Calculated properties

## RuAl in Pm-3m, vacancy-mediated Ag diffusion, substitutional on the Ru site, paired with V_Ru
DFT-r2SCAN results
QTAIM (Bader) net atomic charge of Ag at the saddle point: -0.97 e
μ(Ag) at the transition state: 0.0 μ_B
V<sub>rel</sub> (saddle point): 6.0 Å³
d<sub>min</sub>(Ag-Al) at the TS: 2.66 angstrom
d<sub>min</sub>(Ag-Ru) at the TS: 2.88 angstrom

## Ta<sub>4</sub>N<sub>5</sub> in I4/m, interstitial Ag diffusion
DFT-r2SCAN results
QTAIM (Bader) net atomic charge of Ag at the saddle point: 0.53 e
μ(Ag) at the transition state: 0.0 μ_B
V<sub>rel</sub> (saddle point): 19.3 Å³
d<sub>min</sub>(Ag-N) at the TS: 2.12 angstrom

## Rh in Fm-3m, Ag replacing Rh at the peak of the γ-surface path for a 1/6[11-2] displacement on (111)
DFT-r2SCAN results
Bader charge of Ag at the site nearest the fault plane: 0.06 e
d<sub>min</sub>(Ag–X) at the site nearest the fault plane, X = any neighboring atom: 2.683 angstrom
net atomic charge of Ag from Bader analysis, far from the fault: 0.06 e
d<sub>NN</sub>(Ag) far from the fault: 2.725 angstrom
relaxation volume far from the fault: 3.1 Å³

## individual Ag atom on a free-standing 1H-WSe<sub>2</sub> membrane with a defect cut from its upper face by removing one W and three Se atoms bonded to it, deposited from above, final relaxed position
r2SCAN+rVV10 results
Bader charge of Ag: 0.10 e
Hirshfeld magnetic moment of Ag: 0.01 μ_B
M<sub>tot</sub>: 1 μ_B
shortest Ag-Se distance: 2.67 angstrom
shortest Ag-W distance: 2.73 angstrom

## silver in place of an titanium atom in amorphous Ti<sub>42</sub>C<sub>17</sub>N<sub>41</sub>, averaged over the different sites
DFT-r2SCAN results
remark: a learned potential made the glass
Bader charge of Ag: 0.40 e
volume enclosed by the zero-flux surfaces around Ag: 15.6 Å³
magnetic moment per Ag atom: 0.0 μ_B
d<sub>min</sub>(Ag–X), X = any neighbouring atom: 2.19 angstrom

## TiB<sub>2</sub> in P6/mmm, Ti-site Ag
DFT-r2SCAN results
Bader charge on Ag: 0.31 e
μ(Ag): 0.0 μ_B
defect relaxation volume: 5.3 Å³
minimum Ag-B distance: 2.43 angstrom
minimum Ag-Ti distance: 3.02 angstrom

## HfN in Fm-3m, vacancy-mediated Ag diffusion, substitutional on the N site, paired with V_N
DFT-r2SCAN results
QTAIM (Bader) net atomic charge of Ag at the saddle point: -1.22 e
μ(Ag) at the transition state: 0.0 μ_B
V<sub>rel</sub> (saddle point): 23.0 Å³
d<sub>min</sub>(Ag-N) at the TS: 2.13 angstrom
d<sub>min</sub>(Ag-Hf) at the TS: 2.48 angstrom

## Ag adatom on free-standing DV-graphene, relaxed adsorption geometry
r2SCAN+rVV10 results
Bader charge of Ag: 0.50 e
Hirshfeld magnetic moment of Ag: 0.00 μ_B
M<sub>tot</sub>: 0 μ_B
shortest Ag-C distance: 2.49 angstrom